DFT results

According to ωB97M-V//r2SCAN+rVV10, the reaction O-In(acac)2* + H2O → O-In(OH)(acac)* + Hacac (co-reactant's ligand exchange; following O-H* + In(acac)3 → O-In(acac)2* + Hacac; the grafted In is bonded to one O and two OH of the surface) on hydroxyl-covered β-Ga2O3(010) surface bearing 5.8 terminal and 5.8 bridging OH groups nm⁻² (A = 1.37 nm² per surface cell) (remark: not checked against measurements; the reference surface relaxed to a lower form) has an adsorption energy before reaction (negative if bound) of -0.93 eV, a reaction energy (from the separated reactants to the separated products) of 0.73 eV, a reaction energy (from the separated reactants to the separated products, at the best site found) of 0.29 eV, a reaction energy (from the separated reactants to the adsorbed products, before desorption) of 0.42 eV and a desorption energy of the gaseous product of 0.31 eV.
According to RPBE//r2SCAN+rVV10, the reaction In(CH3)3(g) → In(CH3)2* + CH3* (dissociative adsorption; the two halves go to the two atoms of one dimer) at whichever two nearby dimer atoms give the lowest path (bare Si and bare Si) on clean 2×1-reconstructed Si(001) (in-plane supercell area of 2.36 nm²) (remark: not checked against measurements) has an adsorption energy before reaction (negative if bound) of 0.03 eV.
According to HSE06-D3(BJ)//r2SCAN+rVV10, the ligand transfer F* + AlCl2(CH3) → Cl* + AlFCl(CH3), which hands Cl to a top Sn atom (originally bonded to 5 O and 1 F) on fluorinated (110) face of rutile-phase SnO2 carrying 9.3 fluorine atoms per square nanometer (surface area of 1.29 nm² per cell) (remark: not checked against measurements; sensitive to the slab's thickness) has an adsorption energy before reaction (negative if bound) of -1.37 eV, a reaction energy (from the separated reactants to the adsorbed products, before desorption) of -1.71 eV and a reaction energy (from the separated reactants to the separated products, in the surface's lowest form found) of -0.55 eV.
At the RPBE//r2SCAN+rVV10 level, the reaction NH3(g) + H* → NH2* + H2(g) (exchange with a surface group; the two bonds swap partners) at a surface Si atom on hydrogen-terminated 4H-SiC(11-20) surface (in-plane supercell area of 1.07 nm²) (remark: not checked against measurements) shows an adsorption energy before reaction (negative if bound) of 0.04 eV, a reaction energy (from the separated reactants to the separated products) of -0.03 eV, a reaction energy (from the separated reactants to the adsorbed products, before desorption) of -0.01 eV and a desorption energy of the gaseous product of -0.02 eV.
At the HSE06-D3(BJ)//r2SCAN+rVV10 level, the ligand transfer F* + TiCl4 → Cl* + TiFCl3, which hands Cl to a top Sn atom (originally bonded to 6 F; already with 1 Cl in place of as many F) on SnF4(001) (1.65 nm² cell) (remark: not checked against measurements) shows an adsorption energy before reaction (negative if bound) of -0.39 eV, a reaction energy (from the separated reactants to the adsorbed products, before desorption) of 0.29 eV and a reaction energy (from the separated reactants to the separated products, in the surface's lowest form found) of 0.35 eV.
At the rev-vdW-DF2//r2SCAN+rVV10 level, the ligand transfer O* + Hacnac → O-H* + acnac* (acnac = 4-iminopent-2-en-2-olate), which hands acnac to a top Ti atom (originally bonded to 5 O) on clean (110) facet of rutile-structured TiO2 (surface area of 1.15 nm² per cell) (remark: not checked against measurements; sensitive to the slab's thickness) shows an adsorption energy before reaction (negative if bound) of -1.78 eV and a reaction energy (from the separated reactants to the product) of -1.42 eV.
At the rev-vdW-DF2//r2SCAN+rVV10 level, the etch step (*O)SiF3 + HCOOH(g) → *OH + SiF3(OCHO)(g) (HCOOH breaking the last Si-O back bond; once the site has reacted with 2 HF) on α-cristobalite SiO2(101) surface with 4.9 single silanols/nm² (simulation cell of 1.63 nm²) (remark: not checked against measurements) shows an adsorption energy before reaction (negative if bound) of -0.70 eV, a reaction energy (from the separated reactants to the separated products) of 0.49 eV, a reaction energy (from the separated reactants to the separated products, at the best site found) of 0.41 eV, a reaction energy (from the separated reactants to the adsorbed products, before desorption) of -0.12 eV and a desorption energy of the gaseous product of 0.62 eV.
According to r2SCAN+rVV10, the reaction Ga(CH3)3(g) + NH2* → NH(Ga(CH3)2)* + CH4(g) (exchange with a surface group; the two bonds swap partners) at a surface In atom on otherwise uncovered (10-10) surface of InN (H* on an N next to the site, 1.61 nm² cell) (remark: not checked against measurements; the surface rearranged as it relaxed) has an adsorption energy before reaction (negative if bound) of -2.03 eV, a reaction energy (from the separated reactants to the separated products) of -1.16 eV, a reaction energy (from the separated reactants to the adsorbed products, before desorption) of -1.26 eV and a desorption energy of the gaseous product of 0.10 eV.
According to ωB97M-V//r2SCAN+rVV10, the ligand transfer F* + Al(CH3)3 → CH3* + AlF(CH3)2, which hands CH3 to a top Al atom (originally bonded to 2 O and 2 F; already with 2 CH3 in place of as many F) on fluorinated α-Al2O3(0001), with 10.2 F per nm² (1.37 nm² cell) (remark: not checked against measurements; the starting surface has a lower form) has an adsorption energy before reaction (negative if bound) of -1.12 eV and a reaction energy (from the separated reactants to the adsorbed products, before desorption) of 0.49 eV.
According to rev-vdW-DF2//r2SCAN+rVV10, the ligand transfer F* + CH3OH → OCH3* + HF, which hands OCH3 to a top Li atom (originally bonded to 5 F) on LiF(100) (1.18 nm² cell) (remark: not checked against measurements) has an adsorption energy before reaction (negative if bound) of -0.35 eV, a reaction energy (from the separated reactants to the separated products) of 1.02 eV, a reaction energy (from the separated reactants to the adsorbed products, before desorption) of 0.63 eV and a desorption energy of the gaseous product of 0.39 eV.
According to HSE06-D3(BJ)//r2SCAN+rVV10, the etch step (*N)Si(OH)3 + H2O(g) → *NH + Si(OH)4(g) (H2O breaking the last Si-N back bond, with a neighbouring group of the surface as the proton's relay; once the site has reacted with 2 H2O) on β-Si3N4(0001) with 6.0 OH and 6.0 NH per nm² (1.50 nm² cell) (remark: not checked against measurements; the reference surface relaxed to a lower form; the surface is metastable, as it has a lower form) has an adsorption energy before reaction (negative if bound) of -0.62 eV, a reaction energy (from the separated reactants to the separated products) of 0.36 eV, a reaction energy (from the separated reactants to the separated products, at the best site found) of 0.04 eV and a reaction energy (from the separated reactants to the adsorbed products, before desorption) of -0.69 eV.
According to r2SCAN+rVV10, the reaction PH2C(CH3)3(g) → PHC(CH3)3* + H* (dissociative adsorption) at neighbouring atoms of two dimers in one row (bare Ge and bare Ge) on clean Ge(001)-2×1 (2.56 nm² cell) (remark: not checked against measurements) has an adsorption energy before reaction (negative if bound) of -1.55 eV and a reaction energy (from the separated reactants to the product) of -1.47 eV.
At the r2SCAN+rVV10 level, the reaction N2H4 → NHNH2* + H* (dissociative adsorption) on bare HfO2(-111) (monoclinic) (in-plane supercell area of 1.31 nm²) (remark: not checked against measurements) shows an adsorption energy before reaction (negative if bound) of -2.12 eV, a reaction energy (from the separated reactants to the product) of -1.27 eV and a reaction energy (from the separated reactants to the product, at the best site found) of -1.95 eV.
At the rev-vdW-DF2//r2SCAN+rVV10 level, the reaction O-ZnCl* + H2O → O-Zn(OH)* + HCl (co-reactant's ligand exchange; following O-H* + ZnCl2 → O-ZnCl* + HCl; the grafted Zn is bonded to one O and one OH of the surface) on hydroxylated bixbyite In2O3(111), with 3.4 bridging OH per nm² (1.78 nm² cell) (remark: not checked against measurements) shows an adsorption energy before reaction (negative if bound) of -1.19 eV, a reaction energy (from the separated reactants to the separated products) of 1.10 eV and a reaction energy (from the separated reactants to the separated products, at the best site found) of 0.96 eV.
According to ωB97M-V//r2SCAN+rVV10, the ligand transfer F* + SiH4 → H* + SiH3F, which hands H to a top Zn atom (originally bonded to 4 F and 1 O) on fluorinated hexagonal wurtzite (P6_3mc) ZnO(10-10) with 11.9 F/nm² (surface area of 1.34 nm² per cell) (remark: not checked against measurements; the surface is metastable, as it has a lower form) has an adsorption energy before reaction (negative if bound) of -0.32 eV, a reaction energy (from the separated reactants to the separated products) of 0.24 eV, a reaction energy (from the separated reactants to the adsorbed products, before desorption) of -0.48 eV, a desorption energy of the gaseous product of 0.71 eV and a reaction energy (from the separated reactants to the separated products, in the surface's lowest form found) of -0.08 eV.
At the HSE06-D3(BJ)//r2SCAN+rVV10 level, the ligand transfer F* + AlCl(CH3)2 → CH3* + AlFCl(CH3), which hands CH3 to the added Zn atom (originally bonded to 5 F) on ZnF2 (110) with one ZnF2 unit added (surface area of 1.65 nm² per cell) (remark: not checked against measurements) shows an adsorption energy before reaction (negative if bound) of -2.32 eV.